First-principles data

hexagonal Ti (space group P6₃/mmc, #194), random distribution of Si on the Ti sublattice, N_defects/N_sites = 12.0/100, static ions, directional average by LDA + Kubo-Greenwood on PBEsol geometries (remark: not checked against measurements) => ρ_res 145 micro-ohm cm, ratio of residual resistivity ρ0 to defect content 12 μΩ cm per % of sites
tetragonal (P42/nmc) ZrO2 with Sc on 6.25% of the cation sites and compensating vacancies on 1.56% of the O sites, clamped to the polar phase's (001) plane at 0% biaxial strain, in its own lowest orientation, one quasi-random Zr30Sc2O63 cell by r2SCAN (remark: not checked against measurements) => direction-averaged optical permittivity 5.01
initially bare Si0.5Ge0.5(100), with buckled dimers (p(2×2)), after adsorbing 6.5 HCl per nm², reaction HCl(g) → HCl(surface, split or whole), in-plane supercell area: 1.23 nm2 by r2SCAN+rVV10 (remark: this method missed its lab check on metals; a rebuilt layer, which a real surface needn't reach; one random arrangement of the alloy) => coverage-averaged reaction energy, 0 → this coverage -1.77 eV, avg. reaction energy, initial coverage 4.9 nm⁻², final coverage as stated -0.98 eV
hydroxylated monoclinic HfO2(001), with 7.6 bridging OH per nm², recoil ejection of OH from the surface, T = 0 K, supercell area 1.06 nm², one trajectory following a 7.952 eV outward normal recoil of the whole OH species, with its O atom 0.51 Å deeper than the topmost atom and 2 O–Hf bonds to the surface by r2SCAN molecular dynamics => normal kinetic energy of OH at 5.79 fs 6.92 eV, normal kinetic energy of OH at 12.15 fs 5.26 eV, normal kinetic energy of OH at 19.34 fs 3.93 eV, normal kinetic energy of OH at 26.09 fs 3.11 eV, normal kinetic energy of OH at 35.02 fs 2.42 eV, normal kinetic energy of OH at 45.38 fs 1.95 eV
adsorbed HCl on rutile TiO₂(110) after fluorination to 5.2 terminal plus 5.2 bridging F per nm², coverage 0.87 × 10¹⁴ cm⁻², molecular state by rev-vdW-DF2//r2SCAN+rVV10 (remark: not checked against measurements; depends on the slab's thickness; the surface is metastable, as it has a lower form) => adsorption energy, defined as E(adsorbate/surface) − E(surface) − E(free adsorbate) -0.17 eV
Ca-doped antipolar orthorhombic Pbca Hf₀.₅Zr₀.₅O₂ with 3.12% Ca on the cation sites and 1.56% charge-compensating O vacancies on the O sites, Zr₁₆Hf₁₅CaO₆₃ SQS supercell, one configuration, matched to the polar phase's (001) plane at -3% biaxial strain, own lowest-energy orientation by r2SCAN (remark: not checked against measurements) => short lattice constant of the pseudocubic cell 4.904 Å, intermediate-length cell edge in the pseudocubic setting 5.111 Å, longest pseudocubic lattice parameter 5.306 Å
gaseous ZnCl(NC4H8), name: chloro(pyrrolidino)zinc by ωB97M-V//ωB97X-D3(BJ) => positive-ion energy change on relaxing from the neutral's geometry -0.40 eV
gas-phase abstraction Ir(EtCp)(chd) + CH3 → Ir(cyclo[CH2CHCHCHCHCH])(EtCp) + CH4, chd: 1,3-cyclohexadiene by transition-state theory with Eckart tunneling on ωB97M-V//ωB97X-D3(BJ) (remark: not checked against measurements) => base-10 logarithm of the high-pressure-limit probability of reaction per collision at 100 °C -8.6, base-10 logarithm of the high-pressure-limit probability of reaction per collision at 200 °C -7.9, base-10 logarithm of the high-pressure-limit probability of reaction per collision at 300 °C -7.3, base-10 logarithm of the high-pressure-limit probability of reaction per collision at 400 °C -6.8
aqueous [Zr(SO3)(OH)2(H2O)4], dodecahedral, singlet, ligand bound by 2 O; ligand, in any protonation state: sulfite by ωB97M-V/SMD//B3LYP-D4 with no outer waters => lowest Wiberg bond order from Zr to the ligand's O 0.44, highest Wiberg bond order from Zr to the ligand's O 0.49, lowest Zr–OH WBI 0.75, max Wiberg BO for Zr–hydroxo bonds 0.80, min. Zr–O(aqua) Wiberg bond order (WBO) 0.27, max. WBI(Zr–OH2) 0.30
InGaZnO4 (space group P2/m), Al on Ga's site next to interstitial F, Ga and Zn ordered in rows, charge 0, spin 1/2, about C1 symmetry, nucleus: O with 1 Ga at 1.83 Å, 1 Al at 2.07 Å and 1 Zn at 2.20 Å, with the most spin by HSE06 => ¹⁷O hyperfine coupling (Axx + Ayy + Azz)/3 -45.8 MHz, oxygen-17 anisotropic hyperfine constant b, defined by A∥ = a + 2b -111 MHz, ¹⁷O CQ -11.1 MHz, nuclear quadrupole coupling asymmetry η 0.38, site spin magnetisation (Voronoi-cell integration) 0.702 electrons, integrated s spin density inside the atomic PAW sphere 0.011 electrons
cyclo[C(C(CH)(CH₃))CHCHC(CH₂)CHCH]* + O* → cyclo[C(C(C)(CH₃))CHCHC(CH₂)CHCH]* + OH* on Ru(0001) by harmonic transition-state theory on r2SCAN+rVV10//rev-vdW-DF2 (remark: the same calculation in rev-vdW-DF2 missed its lab check on barriers) => common logarithm of the rate constant of the forward reaction in s⁻¹ per site, at 200 °C and unit coverages -2.2, common logarithm of the rate constant of the forward reaction in s⁻¹ per site, at 300 °C and unit coverages 0.5, common logarithm of the rate constant of the forward reaction in s⁻¹ per site, at 400 °C and unit coverages 2.4, log₁₀(k_−1/s⁻¹), reverse step, per site with θ = 1 for each reacting adsorbate, T = 300 °C 4.1
amorphous In-Ga oxide (In:Ga = 1:5), Ga atom (neighbours O at 1.90, 1.92, 1.94, 1.95 and 2.02 Å; H at 2.07 Å; nearest metal Ga at 2.90 Å; 2.07 Å from the defect) at interstitial H (charge 0; as H on metal; nearest metals Ga at 2.1 Å, Ga at 2.1 Å, Ga at 2.6 Å, Ga at 3.0 Å and Ga at 3.1 Å) by HSE06 on r2SCAN geometries (remark: a learned potential made the glass; this form is never the stable one in HSE06) => local s spin magnetization inside the PAW sphere -0.006 electrons, p spin population ρp inside the atom's PAW sphere 0.001 electrons, local d spin magnetization in the PAW sphere 0.013 electrons
glassy Ga₂O₃, Ga atom (bonded to 6 O at 1.90 to 2.24 Å), defect-free, melt-quenched sample 2 by r2SCAN (remark: such values missed their lab check; a learned potential made the glass) => ⁷¹Ga quadrupolar coupling constant C_Q -13.6 MHz, asymmetry parameter of the nuclear quadrupole interaction 0.77
gaseous Zr(OMe)4(CO), name: carbonyltetramethoxozirconium by PBE0-D3(BJ)//ωB97X-D3(BJ) (remark: not checked against measurements) => vertical IP 8.98 eV, AIE 8.42 eV, adiabatic electron affinity 0.56 eV, anion vertical detachment energy 1.75 eV
HfI4 adsorbed on Ir(111), with a quarter layer of O in fcc hollows (2×2), coverage 0.98 per nm², intact by r2SCAN+rVV10 (remark: not checked against measurements; partly dissociated, with a bond stretched by over 18%; at best metastable, as a reacted form is lower in r2SCAN+rVV10; a bond of the surface opens) => adsorption energy, defined as E(adsorbate/surface) − E(surface) − E(free adsorbate) -4.48 eV
aqueous [FeF6]³⁻, octahedral, sextet by B3LYP-D4/C-PCM with no outer waters => d(Fe–F) 1.981 Å